First-principles data

With r²SCAN+rVV10, we obtain for zinc blende AlN with Sc on 25% of the cation sites (stress-free, one quasi-random Al36Sc12N48 cell) (remark: not checked against measurements) an energy relative to the wurtzite phase of 64.8 meV per formula unit.
Calculations on sphalerite-type Al0.83Sc0.17N with In occupying 8.33% of the cation sublattice (0 GPa, Al36Sc8In4N48 quasirandom supercell, single configuration) with DFT (LDA) (remark: not checked against measurements) yield an energy relative to the wurtzite phase of 58.7 meV per formula unit.
Calculations on layered hexagonal (held flat) GaN with Mg on 2.08% of the cation sites and O on 2.08% of the anion sites (stress-free, one quasi-random Ga47MgN47O cell) with DFT-r2SCAN (remark: not checked against measurements) yield an energy relative to the wurtzite phase of 473.6 meV per formula unit.
With DFT-r2SCAN, we obtain for Yb-doped layered hexagonal AlN (25% of cation sites, layers held flat) (0 GPa, Al36Yb12N48 quasirandom supercell, single configuration) (remark: not checked against measurements) an energy relative to the wurtzite phase of 213.3 meV per formula unit.
Calculations on layered hexagonal phase of AlN containing zinc at 33.3% and tantalum at 16.7% of the cation sites, constrained to stay flat (0 GPa, Al24Zn16Ta8N48 quasirandom supercell, single configuration) with HSE06 on r²SCAN+rVV10 geometries (remark: not checked against measurements) yield an energy relative to the wurtzite phase of 121.2 meV per formula unit.
With DFT-PBEsol, we obtain for B1-phase AlN with Hf occupying 12.5% of the cation sites and 4.17% of the cation sites vacant for charge compensation (0 GPa, Al40Hf6N48 quasirandom supercell, single configuration) (remark: the same calculation in r2SCAN+rVV10 missed its lab check) an energy relative to the wurtzite phase of 121.6 meV per formula unit.
Calculations on La-doped layered hexagonal GaN (4.17% of cation sites, layers held flat) (0 GPa, Ga46La2N48 quasirandom supercell, single configuration) with DFT-r2SCAN (remark: not checked against measurements) yield an energy relative to the wurtzite phase of 473.1 meV per formula unit.
With r²SCAN+rVV10, we obtain for NaCl-type Al0.67Sc0.33N with In substituting 4.17% of the cations (0 GPa, Al30Sc16In2N48 quasirandom supercell, single configuration) (remark: this method missed its lab check) an energy relative to the wurtzite phase of 136.1 meV per formula unit.
Calculations on Be+Hf co-substituted rocksalt AlN (cation-site fractions: 16.7% Be, 16.7% Hf) (0 GPa, Al32Be8Hf8N48 quasirandom supercell, single configuration) with DFT-r2SCAN (remark: the same calculation in r2SCAN+rVV10 missed its lab check) yield an energy relative to the wurtzite phase of 261.4 meV per formula unit.
Calculations on B1-phase Al0.67Sc0.33N with Ge occupying 6.25% of the cation sites and 2.08% of the cation sites vacant for charge compensation (0 GPa, Al28Sc16Ge3N48 quasirandom supercell, single configuration) with DFT (LDA) (remark: the same calculation in r2SCAN+rVV10 missed its lab check) yield an energy relative to the wurtzite phase of 24.6 meV per formula unit.
Calculations on layered hexagonal phase of AlN with silicon on 18.8% of the cation sites and a compensating cation-vacancy concentration of 6.25% of those sites, constrained to stay flat (0 GPa, Al36Si9N48 quasirandom supercell, single configuration) with HSE06 on r²SCAN+rVV10 geometries (remark: not checked against measurements) yield an energy relative to the wurtzite phase of 228.6 meV per formula unit.
With RPA@r²SCAN on r²SCAN+rVV10 geometries, we obtain for zinc blende GaN (relaxed lattice, no epitaxial constraint) (remark: not checked against measurements) an energy relative to the wurtzite phase of 17.9 meV per formula unit.
Calculations on layered hexagonal (held flat) AlN with Zn on 12.5% of the cation sites and Ti on 12.5% of the cation sites (stress-free, one quasi-random Al36Zn6Ti6N48 cell) with DFT-r2SCAN (remark: not checked against measurements) yield an energy relative to the wurtzite phase of 165.9 meV per formula unit.
With DFT (LDA), we obtain for Zn-W codoped zincblende AlN with 6.25% and 2.08% of the cations replaced, respectively (0 GPa, Al44Zn3WN48 quasirandom supercell, single configuration) (remark: not checked against measurements) an energy relative to the wurtzite phase of 26.2 meV per formula unit.
Calculations on Mg+Si co-substituted rocksalt AlN (cation-site fractions: 25% Mg, 25% Si) (0 GPa, Al24Mg12Si12N48 quasirandom supercell, single configuration) with HSE06 on r²SCAN+rVV10 geometries (remark: the same calculation in r2SCAN+rVV10 missed its lab check) yield an energy relative to the wurtzite phase of 332.2 meV per formula unit.
Calculations on sphalerite-type AlN with In occupying 8.33% of the cation sublattice (0 GPa, Al44In4N48 quasirandom supercell, single configuration) with DFT (LDA) (remark: not checked against measurements) yield an energy relative to the wurtzite phase of 24.0 meV per formula unit.
With HSE06 on r²SCAN+rVV10 geometries, we obtain for zinc-blende Al0.67Sc0.33N doped with 12.5% Be on the cation sublattice and compensated by 4.17% vacancies on the N sublattice (0 GPa, Al26Sc16Be6N46 quasirandom supercell, single configuration) (remark: not checked against measurements) an energy relative to the wurtzite phase of 101.8 meV per formula unit.
With r²SCAN+rVV10, we obtain for layered h-Al0.67Sc0.33N (constrained flat) with 6.25 cat.% Ca and charge-compensating nitrogen vacancies (2.08% of N sites) (0 GPa, Al29Sc16Ca3N47 quasirandom supercell, single configuration) (remark: not checked against measurements) an energy relative to the wurtzite phase of 64.2 meV per formula unit.
With DFT-PBEsol, we obtain for zb-Ga0.75Sc0.25N with 2.08% of the cation sites and 2.08% of the N sites left vacant for charge compensation (0 GPa, Ga35Sc12N47 quasirandom supercell, single configuration) (remark: not checked against measurements) an energy relative to the wurtzite phase of 60.6 meV per formula unit.
With HSE06 on r²SCAN+rVV10 geometries, we obtain for B1-phase Zn0.67Mg0.33O with Y occupying 8.33% of the cation sites and 4.17% of the cation sites vacant for charge compensation (0 GPa, Zn26Mg16Y4O48 quasirandom supercell, single configuration) (remark: the same calculation in r2SCAN+rVV10 missed its lab check) an energy relative to the wurtzite phase of 43.5 meV per formula unit.
With DFT-PBEsol, we obtain for rock salt GaN with Li on 2.08% of the cation sites and Zr on 4.17% of the cation sites (stress-free, one quasi-random Ga45Zr2LiN48 cell) (remark: the same calculation in r2SCAN+rVV10 missed its lab check) an energy relative to the wurtzite phase of 738.1 meV per formula unit.
Calculations on NaCl-type Al0.75Sc0.25N with Y substituting 2.08% of the cations (0 GPa, Al35Sc12YN48 quasirandom supercell, single configuration) with DFT-r2SCAN (remark: the same calculation in r2SCAN+rVV10 missed its lab check) yield an energy relative to the wurtzite phase of 214.7 meV per formula unit.
With r²SCAN+rVV10, we obtain for Yb-doped layered hexagonal AlN (4.17% of cation sites, layers held flat) (0 GPa, Al46Yb2N48 quasirandom supercell, single configuration) (remark: not checked against measurements) an energy relative to the wurtzite phase of 215.0 meV per formula unit.
With r²SCAN+rVV10, we obtain for layered hexagonal (held flat) GaN with Ca on 12.5% of the cation sites and Si on 12.5% of the cation sites (stress-free, one quasi-random Ga36Ca6Si6N48 cell) (remark: not checked against measurements) an energy relative to the wurtzite phase of 414.9 meV per formula unit.
With DFT-r2SCAN, we obtain for layered hexagonal phase of GaN containing zinc at 25% and zirconium at 25% of the cation sites, constrained to stay flat (0 GPa, Ga24Zn12Zr12N48 quasirandom supercell, single configuration) (remark: not checked against measurements) an energy relative to the wurtzite phase of 199.5 meV per formula unit.
With DFT-r2SCAN, we obtain for sphalerite-type GaN with Sc occupying 16.7% of the cation sublattice (0 GPa, Ga40Sc8N48 quasirandom supercell, single configuration) (remark: not checked against measurements) an energy relative to the wurtzite phase of 18.1 meV per formula unit.
With HSE06 on r²SCAN+rVV10 geometries, we obtain for zinc blende GaN with Ca on 16.7% of the cation sites and Zr on 16.7% of the cation sites (stress-free, one quasi-random Ga32Ca8Zr8N48 cell) (remark: not checked against measurements; sensitive to the k-mesh or electronic state) an energy relative to the wurtzite phase of 53.5 meV per formula unit.
With DFT (LDA), we obtain for layered hexagonal (held flat) AlN with Hf on 4.17% of the cation sites and C on 4.17% of the anion sites (stress-free, one quasi-random Al46Hf2C2N46 cell) (remark: not checked against measurements) an energy relative to the wurtzite phase of 162.0 meV per formula unit.
With HSE06 on r²SCAN+rVV10 geometries, we obtain for Ca+Ta co-substituted rocksalt AlN (cation-site fractions: 25% Ca, 12.5% Ta) (0 GPa, Al30Ca12Ta6N48 quasirandom supercell, single configuration) (remark: the same calculation in r2SCAN+rVV10 missed its lab check) an energy relative to the wurtzite phase of 193.2 meV per formula unit.
Calculations on layered hexagonal phase of AlN containing magnesium at 16.7% and zirconium at 16.7% of the cation sites, constrained to stay flat (0 GPa, Al32Mg8Zr8N48 quasirandom supercell, single configuration) with r²SCAN+rVV10 (remark: not checked against measurements) yield an energy relative to the wurtzite phase of 101.5 meV per formula unit.
Calculations on layered hexagonal phase of Al0.75Sc0.25N with hafnium on 6.25% of the cation sites and a compensating cation-vacancy concentration of 2.08% of those sites, constrained to stay flat (0 GPa, Al32Sc12Hf3N48 quasirandom supercell, single configuration) with r²SCAN+rVV10 (remark: not checked against measurements) yield an energy relative to the wurtzite phase of 81.1 meV per formula unit.
With HSE06 on r²SCAN+rVV10 geometries, we obtain for layered hexagonal phase of AlN containing zinc at 8.33% and tantalum at 4.17% of the cation sites, constrained to stay flat (0 GPa, Al42Zn4Ta2N48 quasirandom supercell, single configuration) (remark: not checked against measurements) an energy relative to the wurtzite phase of 206.7 meV per formula unit.